DFT results

Task: estimate the LAK on r2SCAN geometries result for an In atom (neighbours O at 2.14, 2.15, 2.20, 2.20, 2.35 and 2.59 Å; nearest metal Ga at 3.00 Å; 5.25 Å from the defect) at an O vacancy (charge +1; the missing O was bonded to 2 Ga and 1 Zn; nearest metals Ga at 1.7 Å, Ga at 1.8 Å, Zn at 3.3 Å, Ga at 3.9 Å and In at 3.9 Å) in a-InGaZnO4 at a low density of 5.24 g/cm³ (remark: a learned potential made the glass; this form is never the stable one in HSE06).
Answer: atomic s spin population ρs in the PAW sphere 0.001 electrons, p-orbital spin population in the atom's PAW sphere 0.001 electrons and d-projected spin population within the atomic PAW sphere 0.001 electrons